- gaseous AlMeCl2(NHMe2): PBE0-D3(BJ) Al-C bond length (central atom to ligand) 1.947 Å, Al-Cl bond length (central atom to ligand) 2.141 Å, Al-N bond length (central atom to ligand) 2.019 Å, intrinsic atomic orbital charge on the central Al 1.00 e, central-atom Al charge from Bader charge analysis 2.40 e
- free pair of neutral argon and selenium atoms, lowest-energy state found, classical scattering from the repulsive branch, as a function of c.m. collision energy: scalar-relativistic Hartree-Fock (remark: not checked against measurements) diffusion cross section at 100 eV 3.99 Å², diffusion cross section at 300 eV 2.33 Å², diffusion cross section at 1000 eV 1.12 Å², diffusion cross section at 3000 eV 0.540 Å²
- solid Zn(C9H16NO2)2 (C9H16NO2 has SMILES CCOC([O-])=CC(C)=NC(C)C), molecular solid, P21/c, 4 f.u. per primitive cell: PBE0-D4//rev-vdW-DF2 (remark: the same calculation in rev-vdW-DF2 missed its lab check on differences between like compounds) magnitude of the static lattice energy (vibrations neglected) 122.2 kJ/mol, heat of sublimation at 298 K (approximated as static energy − 2RT) 117.2 kJ/mol, change in D4 dispersion energy on sublimation (static, gas minus crystal) 134.2 kJ/mol
- polar orthorhombic (Pca21) ZrO2 with Gd on 3.12% of the cation sites and Nb on 3.12% of the cation sites, stress-free, one quasi-random Zr30GdNbO64 cell, single domain, axis 1 the long one and 3 along the polarization as counted from fluorite: r²SCAN+rVV10 (remark: not checked against measurements) piezoelectric tensor element e33 -1.74 C m⁻², piezoelectric tensor element e31 -1.87 C m⁻², piezoelectric tensor element e32 -1.97 C m⁻², piezoelectric tensor element e15 -0.27 C m⁻², piezoelectric tensor element e24 0.77 C m⁻²
- TiHCl3* + H* → TiCl3* + H2* on Al-terminated Al3Ti(110): rev-vdW-DF2 (remark: the saddle is only one stage's, and another may be higher; DFT didn't follow the whole path) dTS(Ti-H), breaking bond 1.82 Å, H–H distance at the transition state (forming bond) 1.25 Å, abs(ν_imag) at the TS, rigid slab 589 cm^-1, net Bader charge of the adsorbate at the transition state -1.69 e, ΔE_ZPE‡ for the forward reaction -0.05 eV
- amorphous In-Ga-Zn oxide (In:Ga:Zn = 3:1:2), In atom (neighbours O at 2.10, 2.11, 2.14, 2.19 and 2.33 Å; nearest metal Zn at 2.90 Å; 1.91 Å from the defect) at an O vacancy (charge +1; the missing O was bonded to 2 In, 1 Ga and 1 Zn; nearest metals In at 1.7 Å, In at 1.9 Å, Ga at 2.2 Å, Zn at 3.0 Å and Ga at 3.4 Å): HSE06 on r²SCAN geometries (remark: a learned potential made the glass; it may ionize in a larger cell; this form is never the stable one in HSE06) s-like net spin within the atom's PAW radius 0.037 electrons, α minus β p-electron population in the atom's PAW sphere 0.037 electrons, on-site d spin population (PAW sphere) 0.011 electrons
- polar orthorhombic (Pca21) ZrO2 with Ba on 3.12% of the cation sites and compensating vacancies on 1.56% of the O sites, (001) thin film under -2% biaxial strain, one quasirandom Zr31BaO63 supercell: r2SCAN meta-GGA (remark: not checked against measurements) tr(ε^S)/3 (static, relative) 24.3, film k value (static, out-of-plane, fixed strain) 27.5, average high-frequency dielectric constant ε∞ 5.02, long-axis (a) static dielectric constant, strain-clamped 20.9, static dielectric constant along b at fixed strain 24.4, εcc(0) at fixed strain, c being the polar axis 27.5
- Ge(100)-(2×1), with one H on each dimer atom versus amorphous SiO2 with 4.1 OH per nm², initial uptake of SiH4 with no inhibitor, precursor at 10 Pa: transition-state theory on HSE06-D3(BJ)//r²SCAN+rVV10 (no better than guessing on published processes) (remark: r2SCAN+rVV10 missed its lab check on sticking probabilities; first steps on ideal surfaces, not a film's selectivity; one patch of a glass that a learned potential made; the slab has a lower form; this approach missed its lab check on selectivity) log10 of the uptake rate on H-terminated Ge normalized to that on SiO2 at 400 °C -1.8, log10 of the uptake rate on H-terminated Ge normalized to that on SiO2 at 500 °C -1.3, log10 of the uptake rate on H-terminated Ge normalized to that on SiO2 at 600 °C -1.0
- Mo(PF3)5 adsorbed on Si-terminated hexagonal MoSi2(10-11): rev-vdW-DF2 (remark: this method missed its lab check) formation energy (reference phases: Mo(s), HF(g), PH3(g), H2(g)) -10.15 eV
- gas-phase reaction ZrCl3(NHEt) → ZrCl3 + NHEt: PBE0-D3(BJ) (remark: not checked against measurements) bond strength as the dissociation enthalpy at T = 298 K 386.1 kJ/mol, reaction entropy at 298 K and 1 bar 167 J/(mol K)
- gaseous GaH3(NMe3): PBE0-D3(BJ) Ga-H bond length (central atom to ligand) 1.569 Å, Ga-N bond length (central atom to ligand) 2.137 Å, intrinsic atomic orbital charge on the central Ga 0.27 e, central-atom Ga charge from Bader charge analysis 1.21 e
- niobium cluster containing 2 atoms, supported on tungsten(110), lowest-energy geometry found, no chemical reaction with the support: DFT (PBEsol) (remark: the same calculation in r2SCAN+rVV10 missed its lab check; the program warned about an electronic state) energy released per atom on forming the adsorbed cluster from free gas-phase atoms (positive if exothermic) 7.33 eV
- cyclo[CH(SiI3)CHCHCHCH](a) → cyclo[CH(SiI2)CHCHCHCH](a) + I(a) step on a Mo3Si(110) slab with Si termination: harmonic transition-state theory on rev-vdW-DF2 (remark: this method missed its lab check on barriers) base-10 logarithm of the forward reaction rate constant in s⁻¹ at 200 °C 8.3, base-10 logarithm of the forward reaction rate constant in s⁻¹ at 300 °C 9.1, base-10 logarithm of the forward reaction rate constant in s⁻¹ at 400 °C 9.6, log₁₀(k_−1/s⁻¹), reverse step, per site with θ = 1 for each reacting adsorbate, T = 300 °C 1.1, log₁₀ of the surface reaction probability per collision from the gas phase at 300 °C 0.0
- Si, H(Si): r²SCAN with HSE06 band edges (remark: not converged with the cell's size; this method missed its lab check) (0/1+) charge transition level above the VBM 0.32 eV, (0/1+) charge transition level below the CBM 0.82 eV [expt.: Si (Fd-3m): defect level below the conduction band = 0.16 eV (for H, donor, DLTS)]
- gas-phase fragmentation [Fe(CO)3(NH3)]⁺ → [Fe(CO)3]⁺ + NH3: ωB97M-V//ωB97X-D3(BJ) (remark: not checked against measurements; far from the other functionals; a ground state's spin is unsure) reaction energy for dissociation at 0 K 1.75 eV
- perovskite SrGeO3, stress-free, space group I4/mcm, pseudocubic axes a ≤ b ≤ c: DFT-LDA (remark: not checked against measurements; its symmetry isn't settled) average cation–anion–cation bond angle between linked octahedra 174.3 deg
- a parallel bilayer of ZrSe2 in AbC AbC stacking, sites lettered from the bottom, anions in capitals: optB86b-vdW (remark: not checked against measurements; sensitive to the choice of valence shells) spacing of the atomic planes bounding the van der Waals gap 2.969 Å
- F at the Σ17 (530)[001] STGB in bcc Mo, area per solute atom of 0.87 nm²: DFT (PBEsol) (remark: only its sign in r2SCAN was checked against measurements) solute-induced change in the work of separation per solute atom in the Rice-Wang model, solute staying where cleavage leaves it (negative = embrittling) -3.13 eV
- GaP [F-43m], Al_Ga at the (111) CTB, rotation twin, q = 0: r²SCAN (VASP) V_rel (far from the fault) 0.1 Å^3
- splitting of the adsorbed acetylacetonate complex RuO(acac) into surface-bound Ru(acac) and O species on Ru(0001), acac: acetylacetonate: harmonic transition-state theory on RPBE//rev-vdW-DF2 base-10 logarithm of the forward reaction rate constant in s⁻¹ at 200 °C 13.0, base-10 logarithm of the forward reaction rate constant in s⁻¹ at 300 °C 13.1, base-10 logarithm of the forward reaction rate constant in s⁻¹ at 400 °C 13.1, log₁₀(k_−1/s⁻¹), reverse step, per site with θ = 1 for each reacting adsorbate, T = 300 °C 3.8
- gas-phase dissociative electron attachment e⁻ + SiH3(hmds) → SiH2(hmds) + H⁻, hmds: bis(trimethylsilyl)amido: B2GP-PLYP-D3(BJ)//ωB97X-D3(BJ) (remark: not checked against measurements) thermochemical threshold at 0 K 3.27 eV
- layered hexagonal (held flat) GaN with Mg on 25% of the cation sites and Ta on 12.5% of the cation sites, stress-free, one quasi-random Ga30Mg12Ta6N48 cell: DFT-LDA (remark: not checked against measurements) lattice constant a 3.398 Å, unit-cell dimension along the c axis 4.459 Å
- NH2 on an amorphous SiO2 film surface with [OH] = 4.1 nm⁻², molecularly adsorbed at 0.69 per nm²: r²SCAN+rVV10 (remark: one small patch, and a learned potential made the glass; the surface is metastable, as it has a lower form) length of the shortest O-H···N H-bond, measured from the surface H atom to the acceptor 1.67 Å, largest change in N-H bond length on adsorption -0.004 Å
- amorphous In-Ga oxide (In:Ga = 2:1), O atom (of a hydroxyl; neighbours Ga at 1.97 Å (which has 4 O), In at 2.32 Å (4 O), In at 2.41 Å (6 O); H at 1.006 Å; 1.01 Å from the defect) at interstitial H (charge -1; as a hydroxyl; nearest metals Ga at 2.4 Å, In at 2.4 Å, Ga at 2.4 Å, In at 2.7 Å and Ga at 2.7 Å): HSE06 on r²SCAN geometries (remark: such values missed their lab check; a learned potential made the glass; the structure isn't a minimum in HSE06; metals trap two of the electrons, and in HSE06 such forms are almost never as stable as charge +1) ¹⁷O quadrupole coupling constant (C_Q) -3.71 MHz, electric-field-gradient (EFG) asymmetry η 0.72
- GaN (wurtzite), Sb content 25% of cation sites, zero pressure, one Ga36Sb12N48 SQS, single-domain state: r²SCAN+rVV10 (remark: this method missed its lab check; functionals disagree widely) piezoelectric coefficient d33 -2.4 pm/V, effective piezoelectric coefficient d33,f of a clamped film along c -1.08 pm/V
- interstitial Cl in amorphous In-Ga-Zn-O with an In:Ga:Zn atomic ratio of 1:4:1, charge -1, as a chloride ion, with Cl bonded to Ga at 2.37 Å, Ga at 2.40 Å, In at 2.93 Å: r2SCAN meta-GGA (remark: a learned potential made the glass) highest harmonic wavenumber of the defect with the host atoms frozen 290 cm^-1, atoms-in-molecules (AIM) charge on that chlorine atom -0.66 e
- free-standing (110)-cut membrane of rutile-structured SnO2 (P42/mnm) comprising 4 cationic layers, lateral cell dimensions optimized, as-cut areas used, no adsorbates: r²SCAN on r²SCAN+rVV10 geometries (remark: not checked against measurements) surface energy γ (mean of both faces) 1.28 J m⁻², excess energy over the rutile-type (P42/mnm) bulk crystal 428.7 meV per cation, magnitude of the vacuum-level step across the film 0.00 eV
- wurtzite ZnO [P63mc], Au on Zn's site, charge +2, spin 1/2, about Cs symmetry: DD-PBE0 on HSE06 geometries sum of Au atomic spin populations 0.21 electrons, sum of O atomic spin populations 0.76 electrons, sum of Zn atomic spin populations 0.03 electrons
- LiIr [P-6m2]: r2SCAN meta-GGA (remark: not checked against measurements) aa component of the squared intraband plasma frequency, (ħω_p,aa)² 77.4 eV², squared Drude plasma frequency (ħω_p)² along c 0.258 eV²
- ZnInGaO4 [R3m], Ti(Ga), ordered structure, charge state +1, phonon-carrier scattering neglected, defect concentration 1×10²⁰ cm⁻³, directionally averaged: HSE06 (partly with r²SCAN force constants) + T-matrix and Boltzmann transport (remark: the same calculation in r2SCAN missed its lab check on dopants that give free carriers; the defect's scattering is probably a little low; the real, disordered material conducts heat much less well) κL (300 K, defect IFC perturbation only) 24.7 W m-1 K-1
- amorphous GeS2, reaction Ge-S + H2O → Ge-OH + H-S of one molecule with one Ge-S bond, at one 2.22 Å bond picked as typical, with the attacked Ge bonded to 4 S, and the leaving S to 2 Ge at an angle of 100° to the bond, before the molecule comes: r²SCAN+rVV10 (remark: a learned potential made the glass) Bader charge on Ge at the site of attack 1.38 e, net Bader charge on the departing S -0.67 e
- the gas-phase dissociative electron attachment e⁻ + HfF2(NMe2) → HfF(NMe2) + F⁻: B2GP-PLYP-D3(BJ)//ωB97X-D3(BJ) (remark: not checked against measurements) thermochemical threshold at 0 K 3.39 eV